Crystal & Space group & Case & Theory & Remark & Result \\
\hline
missing O atom with 2 H atoms added, near the boundary of monoclinic HfO$_2$(001) on amorphous SiO$_2$ & - & 2.5 Å into the monoclinic HfO2 from interface 1 & HSE06 & one site in one model; a metastable level; this method missed its lab check & (+2/+1) charge transition level above the VBM of monoclinic HfO$_2$ 4.43 eV; (+1/0) charge transition level above the VBM of monoclinic HfO$_2$ 2.87 eV; (0/-1) charge transition level above the VBM of monoclinic HfO$_2$ 5.28 eV; (-1/-2) charge transition level above the VBM of monoclinic HfO$_2$ 5.11 eV \\
adsorption of CO$_2$ on Ta-terminated θ-TaN(0001) (bare) & - & coverage 1.12 per nm², intact & r2SCAN+rVV10 & the surface is metastable, as it has a lower form; at best metastable, as a reacted form is lower in r2SCAN+rVV10 & E$_{def}$,surf 0.27 eV; deformation energy of the adsorbate 4.58 eV; interaction energy of the strained adsorbate and surface in the distortion/interaction analysis -7.21 eV; E$_c$^nl contribution to E$_{ads}$ -0.26 eV; adsorption ΔZPE -0.02 eV; highest harmonic wavenumber of the adsorbate 1144 cm⁻¹ \\
Mo & Im-3m & cleavage through a sheet of interstitial N in the (100) plane, 2.52 N per nm² or 1 per 4 primitive cells of the plane, neutral cell, cut between atomic planes 1.58 Å apart & PBEsol on rescaled r2SCAN geometries & not checked against measurements; may be of another magnetic state & rigid ΔW$_{sep}$ per N atom (doped minus pure crystal) -1.97 eV; maximum traction under rigid separation (estimated at the r2SCAN peak-traction opening) 39.4 GPa; estimated change in peak cohesive stress (σ$_{max}$ − σ$_{max}$,pure)/σ$_{max}$,pure at the r2SCAN peak-traction opening -6.5 % \\
CH$_2$OH adsorbate on Rh(111) with an existing adlayer of 1.9 C5H4Me per nm² & - & 1.57 nm² cell & rev-vdW-DF2 & this method missed its lab check on clean surfaces & energy of formation from CH$_4$(g), H$_2$O(g) and H$_2$(g) 1.04 eV \\
the third transition state in the aqueous cleavage of the Ga-P bond of Ga(OH)2(H2O)-PH2 (a cluster model of GaP) by H3PO4 & - & 6 further explicit waters, etchant at 1 mol/L, a path on which the metal first binds the new group; at this point: Ga-P breaks & B3LYP-D4/C-PCM & - & distance between the central Ga and the leaving P 3.073 Å; imaginary frequency magnitude 67 cm⁻¹ \\
Ge(001)-(2×1) with all other surface sites capped by H & - & reaction I* + H* → HI(g) (recombinative desorption) at neighbouring atoms of two dimers in one row (Ge-I and Sn-H), 2.56 nm² cell & r2SCAN+rVV10 & not checked against measurements & reaction energy to the separated products 2.26 eV \\
the reaction MoH2Cp2* → MoH2(cyclo[CCHCHCHCH])(Cp)* + H* on Mo/Si-terminated tetragonal MoSi2(110) & - & - & harmonic transition-state theory on r2SCAN+rVV10//rev-vdW-DF2 & the same calculation in rev-vdW-DF2 missed its lab check on barriers; an adsorbate's ring lies on the surface, and has nearly left its metal & log10 of the reverse reaction rate per site in s⁻¹ at unit coverages and 300 °C 2.2 \\
a-HfO$_2$ on a-In$_3$GaZn$_2$O$_8$ & - & interstitial O (charge 0; 2.8 Å into the amorphous HfO2 from the interface; nearest its centre are O at 0.0 Å, Hf at 2.1 Å and Hf at 2.2 Å) in a stack & PBEsol on HSE06 geometries & atoms' shifts narrowly missed their lab check; one small model of the interface; includes a wider rearrangement of the stack; atoms move off their sites & defect-induced initial-state ΔE$_B$(Hf 4f) for one atom at a distance of 3.7 Å from the defect center 0.03 eV; defect-induced initial-state ΔE$_B$(O 1s) for one atom at a distance of 3.8 Å from the defect center -0.06 eV \\
Si$_3$N$_4$ on polar GaN surfaces & - & N atom (bonded to 4 Si at 1.82 to 2.02 Å; 4.6 Å from the defect's centre; 5.5 Å into the amorphous Si3N4 from the interface at the N face (000-1) of GaN) at an N vacancy (charge +3; 5.1 Å into the amorphous Si3N4 from the interface at the Ga face (0001) of GaN) in a stack & r2SCAN ΔSCF on HSE06 geometries & atoms' shifts narrowly missed their lab check; one small model of the interface; includes a wider rearrangement of the stack; a lower structure may be missing & N 1s binding energy shift with respect to the same atom without the defect 1.94 eV \\
otherwise H-covered Ge(001)-2×1 & - & reaction SiH2Cl* + H* → SiH2* + HCl(g) (elimination from an adsorbed fragment; the group's Cl leaves with the other site's H) at neighbouring atoms of two dimers in one row (Ge-SiH2Cl and Ge-H), 2.56 nm² cell & RPBE//r2SCAN+rVV10 & not checked against measurements & activation barrier, largest rise from a minimum to a saddle 2.49 eV \\
gaseous CoH(iPr-amd) & - & name: (N,N'-diisopropylacetamidinato)hydridocobalt & ωB97M-V//ωB97X-D3(BJ) & not checked against measurements; a ground state's spin is unsure & adiabatic IE 7.32 eV \\
3C-carborundum & - & H$_\text{i}$–V$_\text{Si}$, 3C polytype, charge -1, C3v symmetry, local vibrational mode: the 2nd highest of 2, a bend or wag of H across its bond to C, 2-fold degenerate & r²SCAN & - & harm. freq. 1031 cm⁻¹ \\